* CuIrIn4 (P4/mmm): DFT (LDA) (remark: doubtful) ΔE_mix vs. Fm-3m IrIn2 and Fm-3m CuIn2 -7.018 meV/atom